{"formula": "SiH3OC(CH3)(CHC(CH3)(O))(a) → acac(a) + SiH3(a) on CoSi2 (110) with Co/Si termination", "case": "acac: acetylacetonate", "xc": "harmonic transition-state theory on RPBE//rev-vdW-DF2", "remark": "a lower, chelated state may have been missed; it probably has a faster way to split", "log10 of the rate constant of the forward reaction in s⁻¹ at 200 °C": 0.9, "log10 of the rate constant of the forward reaction in s⁻¹ at 300 °C": 2.9, "log10 of the rate constant of the forward reaction in s⁻¹ at 400 °C": 4.3}